DFT results

With r2SCAN, we obtain for CaCuGa (space group Imm2) a formation enthalpy of -0.4 eV/atom.
With r2SCAN, we obtain for SrInIrO₆ (space group P-31c) a formation enthalpy of -1.5 eV/atom.
Calculations on MgPd2Ga4 (space group P42/mnm) with r2SCAN yield a formation enthalpy of -0.4 eV/atom.
With r2SCAN+rVV10, we obtain for C7H12AlBCl6N2 (space group P21) a formation enthalpy of -0.5 eV/atom.
With r2SCAN, we obtain for SmYb₄O(BO₃)₃ (space group Cm) a formation enthalpy of -3.1 eV/atom.
With r2SCAN, we obtain for SrFe₂Al₁₀ (space group Cmcm) a formation enthalpy of -0.2 eV/atom.
Calculations on KRaAsS₄ (space group P2₁/m) with r2SCAN+rVV10 yield a formation enthalpy of -1.2 eV/atom.
Calculations on C₆H₂₀N₃O₈P (space group P2₁) with r2SCAN+rVV10 yield a formation enthalpy of -0.7 eV/atom.